Computed values

Ba<sub>3</sub>SiO<sub>5</sub> [I4/mcm], Na on the Si site, 1/4 substitution | MACE-MPA-0 (machine-learned potential) | substitutional energy 10.38 eV
TiF (titanium fluoride) [R-3m], two-dimensional structure, layer count 1 | r2SCAN+D3(BJ) | average nearest-neighbor distance 2.095 Å | thickness between the outermost atoms 4.595 Å | lattice parameter a 2.940 Å
Fe4ZnGa [C2/m], (010) surface, 4.0 Å film | DFT-HSE06 | computed band gap 0.00 eV
Sr<sub>4</sub>N<sub>2</sub>HBr [R-3m], O on the N site, 1/8 substitution | DFT-r2SCAN (remark: doubtful: the moment doesn't fit the electron count, so bands are partly filled on this k-mesh) | computed widest band gap in the vicinity of the Fermi level 1.909 eV | computed gap between the highest occupied and lowest unoccupied levels 0.000 eV
In2Si2O7 [C2/m], Au substituting for In, 1 in 6 | DFT-PBEsol (remark: doubtful: two programs disagree under PBEsol) | substitutional energy 5.59 eV
Y<sub>4</sub>Ga<sub>2</sub>O (yttrium gallium oxide) [I4/mmm] | MACE-MPA-0 (machine-learned potential) | cell volume per atom 23.2 Å^3/atom
intermetallic Au<sub>2</sub>CuSn [R3m] | HISS | elastic stiffness coefficient c<sub>33</sub> 139.0 GPa | elastic stiffness coefficient c<sub>44</sub> 3.21 GPa | polycrystalline Poisson's ratio ν (Hill average) 0.454
(0 1 0) intermetallic Ti<sub>2</sub>Pd<sub>3</sub> surface [Cmcm], slab thickness = 9.4 Å | DFT-PBEsol | workfunction 4.47 eV